r2SCAN with semicore states run on a-In-Zn-O (cation ratio In:Zn = 1:1), In atom (bonded to 5 O at 2.06 to 2.31 Å), non-defective cell, melt-quench realization 5 (remark: such values missed their lab check, which had only other elements; a learned potential made the glass; the sign means little, as η is near 1) finished: ¹¹⁵In C_Q = 162 MHz
LAK on r2SCAN geometries run on amorphous In-Ga-Zn oxide (In:Ga:Zn = 3:1:1), In atom (bonded to 5 O; 2.47 Å from the defect) at an O vacancy (charge +2; the missing O was bonded to 4 In; nearest metals In at 2.2 Å, In at 2.4 Å, In at 2.5 Å, In at 2.8 Å and Zn at 3.3 Å) (remark: such values missed their lab check, which had only other elements; a learned potential made the glass; includes a lasting rearrangement of the glass) finished: ¹¹⁵In C_Q = 167 MHz
LAK on r2SCAN geometries run on amorphous In-Ga oxide (In:Ga = 2:1), In atom (bonded to 6 O at 2.08 to 2.45 Å), defect-free, quenched sample 7 (remark: such values missed their lab check, which had only other elements; a learned potential made the glass) finished: ¹¹⁵In C_Q = 172 MHz
r2SCAN with semicore states run on a-In-Zn-O (cation ratio In:Zn = 1:2), In atom (bonded to 5 O at 2.04 to 2.47 Å), non-defective cell, melt-quench realization 4 (remark: such values missed their lab check, which had only other elements; a learned potential made the glass) finished: ¹¹⁵In C_Q = 184 MHz
DFT (r2SCAN) run on a-In-Zn-O (cation ratio In:Zn = 1:3), In atom (bonded to 5 O; 3.15 Å from the defect) at an O vacancy holding two H (charge +2; as one H on metal and a hydroxyl; the missing O was bonded to 4 Zn; nearest metals Zn at 1.9 Å, Zn at 1.9 Å, Zn at 2.1 Å, Zn at 3.2 Å and Zn at 3.4 Å) (remark: such values missed their lab check, which had only other elements; a learned potential made the glass) finished: ¹¹⁵In C_Q = -227 MHz, asymmetry parameter η of the electric field gradient tensor = 0.46
r2SCAN with semicore states run on a-In-Zn-O (cation ratio In:Zn = 5:1), In atom (bonded to 5 O at 2.05 to 2.19 Å), non-defective cell, melt-quench realization 7 (remark: such values missed their lab check, which had only other elements; a learned potential made the glass; the sign means little, as η is near 1) finished: ¹¹⁵In C_Q = 180 MHz
HSE06 on r2SCAN geometries run on a-In–Ga–Zn–O with cation ratio In:Ga:Zn = 3:2:1, In atom (bonded to 5 O; to 6 O without the defect; 2.77 Å from the defect) at an O vacancy holding one H (charge -1; as H on metal; the missing O was bonded to 2 In and 2 Ga; nearest metals Ga at 1.6 Å, In at 2.1 Å, Ga at 2.2 Å, In at 2.8 Å and Zn at 3.4 Å) (remark: such values missed their lab check, which had only other elements; a learned potential made the glass; it may ionize in a larger cell; metals trap two of the electrons, and in HSE06 such forms are almost never as stable as charge +1) finished: ¹¹⁵In C_Q = 286 MHz
LAK on r2SCAN geometries run on a-In-Ga-O (cation ratio In:Ga = 1:1), In atom (neighbours O at 2.08, 2.10, 2.12, 2.16 and 2.17 Å; nearest metal Ga at 3.26 Å; 1.92 Å from the defect) at an O vacancy (charge +2; the missing O was bonded to 1 In and 2 Ga; nearest metals Ga at 1.8 Å, In at 1.9 Å, Ga at 2.9 Å, Ga at 3.2 Å and In at 3.7 Å) (remark: such values missed their lab check, which had only other elements; a learned potential made the glass) finished: ¹¹⁵In C_Q = 317 MHz, asymmetry parameter η of the electric field gradient tensor = 0.35
HSE06 on r2SCAN geometries run on amorphous InGaZnO4 (a-InGaZnO4), In atom (bonded to 6 O; 3.20 Å from the defect) at an O vacancy with one H 2.7 Å away (charge -1; as H on metal; the missing O was bonded to 1 In and 3 Zn; the metals nearest to the vacant site are In at 1.4 Å, Zn at 2.2 Å, Zn at 2.4 Å, Zn at 3.0 Å and In at 3.2 Å) (remark: such values missed their lab check, which had only other elements; a learned potential made the glass; metals trap two of the electrons, and in HSE06 such forms are almost never as stable as charge +1; includes a lasting rearrangement of the glass) finished: ¹¹⁵In C_Q = -123 MHz
DFT (r2SCAN) run on amorphous In2O3 (a-In2O3), In atom (bonded to 6 O; 3.56 Å from the defect) at an O vacancy (charge +2; the missing O was bonded to 3 In; nearest metals In at 2.0 Å, In at 2.1 Å, In at 2.2 Å, In at 3.4 Å and In at 3.6 Å) (remark: such values missed their lab check, which had only other elements; a learned potential made the glass) finished: ¹¹⁵In C_Q = -154 MHz, asymmetry parameter η of the electric field gradient tensor = 0.86
DFT (r2SCAN) run on amorphous In-Ga-Zn oxide (In:Ga:Zn = 2:1:1), In atom (bonded to 6 O; to 5 O without the defect; 3.45 Å from the defect) at interstitial H (charge +1; as a hydroxyl; nearest metals Zn at 2.6 Å, In at 2.7 Å, In at 3.0 Å, In at 3.0 Å and In at 3.0 Å) (remark: such values missed their lab check, which had only other elements; a learned potential made the glass; includes a lasting rearrangement of the glass) finished: ¹¹⁵In C_Q = 192 MHz, asymmetry parameter η of the electric field gradient tensor = 0.80
DFT (r2SCAN) run on amorphous In-Ga-Zn oxide (In:Ga:Zn = 2:3:1), In atom (bonded to 6 O; 2.64 Å from the defect) at an O vacancy (charge +2; the missing O was bonded to 2 In, 1 Ga and 1 Zn; nearest metals In at 2.3 Å, In at 2.6 Å, Zn at 2.7 Å, Ga at 2.7 Å and In at 3.4 Å) (remark: such values missed their lab check, which had only other elements; a learned potential made the glass) finished: ¹¹⁵In C_Q = 213 MHz, asymmetry parameter η of the electric field gradient tensor = 0.26